Q: What does r2SCAN-D4//ωB97X-D3(BJ) give for the gas-phase dissociation As(OMe)2 → As(OMe) + OCH3 (remark: not checked against measurements)?
A: The bond dissociation energy (BDE) at 0 K is 2.87 eV.

Task: estimate the ωB97M-V//ωB97X-D3(BJ) result for gas-phase Mo(CO)5(PH3) fragmentation yielding Mo(CO)4(PH3) and CO (remark: not checked against measurements).
Answer: bond dissociation energy (BDE) at 0 K 1.59 eV

Task: estimate the ωB97M-V//ωB97X-D3(BJ) result for the gas-phase dissociation CHFClI → CHFI + Cl (remark: not checked against measurements).
Answer: bond dissociation energy (BDE) at 0 K 3.45 eV

Q: What does r2SCAN-D4//ωB97X-D3(BJ) give for gas-phase Mo(C2H4)(CO)5 fragmentation yielding Mo(C2H4)(CO)4 and CO (remark: not checked against measurements)?
A: The bond dissociation energy (BDE) at 0 K is 1.58 eV.